DFT results

Crystal  Case  Theory  Remark  Reactive adsorption energy from the gas (negative if exothermic) [eV]
SiH2I2 on the fluorinated anatase TiO2(101) surface, terminal F 5.2 nm⁻², bridging F 5.2 nm⁻²  coverage 0.86 per nm², reacted: split into SiH2FI (with F from the surface, unbound) and I (on Ti), 1 I-Si bond opened  RPBE-D3//r2SCAN+rVV10  not checked against measurements; other products may be lower  -0.65
aniline adsorbed on α-cristobalite SiO2(101) with 4.9 OCH3 per nm²  coverage 0.61 per nm², reacted: split into C7H9N (with CH3 from the surface, unbound) and H (on O), 1 N-H bond opened  RPBE-D3//r2SCAN+rVV10  not checked against measurements; other products may be lower  -1.00
GaMe3 adsorbed on bare Si(111), with adatoms and rest atoms (2×2)  coverage 0.65 per nm², reacted: split into GaC2H6 (on Si) and CH3 (on Si), 1 Ga-C bond opened  rev-vdW-DF2//r2SCAN+rVV10  the same calculation in r2SCAN+rVV10 missed its lab check; other products may be lower  -2.29
InMe3 adsorbed on GaN(10-10), with one F on each top Ga and one H on each top N  coverage 1.01 per nm², reacted: split into InC2H6F (with F from the surface, on F) and CH3 (on Ga), 1 In-C bond opened  RPBE-D3//r2SCAN+rVV10  not checked against measurements; other products may be lower  -1.49
SiH2Cl2 adsorbed on fluorinated rutile GeO2(110) with 5.6 terminal and 5.6 bridging F per nm²  coverage 0.93 per nm², reacted: split into SiHFCl2 (with F from the surface, unbound) and H (on Ge), 1 Si-H bond opened  RPBE-D3//r2SCAN+rVV10  not checked against measurements; depends on the slab's thickness; other products may be lower  -1.20
SiH2I2 adsorption on clean P6_3mc ZnO(10-10)  coverage 0.75 per nm², reacted: split into SiH2I (on O and Zn) and I (on Zn), 1 I-Si bond opened  HSE06-D3//r2SCAN+rVV10  not checked against measurements; other products may be lower  -3.57
bare m-HfO2(001) with adsorbed H2O2  coverage 0.95 per nm², reacted: split into O2H (on Hf) and H (on O), 1 O-H bond opened  ωB97M-V//r2SCAN+rVV10  the surface is metastable, as it has a lower form; other products may be lower  -3.24